vapor-phase ZrCl4(CO) splitting into neutral ZrCl4 and CO fragments by B2GP-PLYP-D3(BJ)//ωB97X-D3(BJ) (remark: not checked against measurements) => bond dissociation energy at 0 K 0.28 eV
loss of H⁻ from RuH2 on gas-phase electron attachment to leave neutral RuH by B2GP-PLYP-D3(BJ)//ωB97X-D3(BJ) (remark: not checked against measurements) => thermochemical threshold energy at 0 K 2.01 eV
a free-standing (011) film of 8 cation layers cut from monoclinic (P21/c) ZrO2, at -1.5% biaxial strain, bare by r2SCAN+rVV10 (remark: not checked against measurements) => surface energy (mean of both faces, relative to the equally strained crystal) 1.82 J/m2, energy relative to the bulk monoclinic (P21/c) phase without strain 537.0 meV per cation, energy of the equally strained crystal that it was cut from relative to the bulk monoclinic (P21/c) phase without strain 15.1 meV per cation, magnitude of the difference between its faces' vacuum levels 0.00 eV
the reaction Ti(NH2)CpCl2* → Ti(HCl)Cp(NH)Cl* on N/Ti-terminated TiN(100) by rev-vdW-DF2 (remark: this method puts whole depositions too far uphill) => reaction energy (each species adsorbed separately) 4.32 eV
alpha-GeTe (R3m, No. 160), K_i by r2SCAN+rVV10 (remark: the guest may have taken a host atom's site) => distance from the K atom to its nearest neighbour, Ge (charge +1) 3.04 Å
a Si dangling bond (backed by two O and one Si) near the interface of SiO2 on Si(110), 1.4 Å into the amorphous SiO2 from interface 1, total charge 0, reaction: Si-H → bare Si + H in a nearby bond by RPBE + transition-state theory with a kT/h prefactor (remark: one path at one site in one model; the bonds that change differ from those named; a lower spin state wasn't relaxed; the same calculation in HSE06 missed its lab check) => log10 of the zero-point-corrected forward rate per second (at 125 °C) -23.9, log10 of the zero-point-corrected forward rate per second (at 400 °C) -8.6, log10 of the zero-point-corrected reverse rate per second (at 125 °C) 4.9, log10 of the zero-point-corrected reverse rate per second (at 400 °C) 8.4
amorphous indium zinc oxide with an atomic In:Zn ratio of 1:3, O atom (bonded to 2 In and 2 Zn at 1.95 to 2.08 Å), melt-quench model no. 3, without defects by LAK on r2SCAN geometries (remark: such values missed their lab check; a learned potential made the glass) => quadrupole coupling C_Q of ¹⁷O 3.25 MHz
bare (0001) face of ruthenium, tetrakis(dimethylamido)hafnium adsorbed on a full inhibitor layer of 1,2,4-triazole (bound by triazole → C2H3N3*; 3.8 per nm²), less one molecule per cell,, 1.57 nm² supercell, gas pressure 10 Pa by transition-state theory on r2SCAN+rVV10 (remark: not checked against measurements; it binds more strongly between the inhibitors; with estimated vibrations) => log10 of the equilibrium fractional coverage by the intact molecule, ignoring reactions (250 °C) -5.9